Calculated properties

Crystal; Symmetry; Case; Theory; Result
LaAgSi; I41md; -; DFT-PBEsol; E_form -0.5 eV per atom
Ni4NdCa2; R-3m; -; DFT-r2SCAN; "density 4.94 g/cc; energy relative to competing phases 2 meV atom⁻¹; density of states at the Fermi level 0.59 per eV per atom"
cotunnite-type PbBr2; -; point defect H_i; the study of a defect (r2SCAN+rVV10, against HSE06's band edges); defect formation enthalpy at mid-gap EF under the growth conditions most favourable to the defect 1.65 eV
NaCs; Fd-3m; -; r2SCAN+rVV10; calculated electronic band gap 0.0 eV
Bi-containing Σ = 5 (310) CSL boundary in Pt; -; -; our DFT code (PBE); "GB energy -0.225 J/m²; grain boundary segregation energy -1.72 eV per solute; ΔE_seg of the most weakly bound solute -1.72 eV"
Pd3KSi; Pm-3m; -; r2SCAN+rVV10; E_form -0.1 eV per atom
PtCs; Cmcm; -; DFT-PBE; magnetic moment 0.0 μB/atom
W2Li2O7; I4/mmm; -; r2SCAN+D4; magnetic moment 0.0 μB/atom
MgTe with 15% ZnTe, doped with 10^16.12 cm⁻³ Na and 10^16 cm⁻³ Cl, grown at 720 °C with anion share 1; -; -; VASP (PBEsol); "log₁₀(p/cm⁻³) 16.17; log₁₀ solid solubility (cm⁻³) 19.02; dopant chemical potential relative to saturation -0.136 eV"
MnZrAs; P-62m; -; DFT-r2SCAN; "largest local moment 3.34 μ_B; volume magnetization μ0M 0.00 T; absolute spin polarisation at the Fermi level 0.0 %; energy by which FM order is favored over the best competing order -44 meV per magnetic atom"
CoSbSe; P21/c; -; r2SCAN+rVV10; V/N 18 Å³ per atom
Ni4GaGe3; R3; -; DFT-r2SCAN; magnetic moment 0.0 μB/atom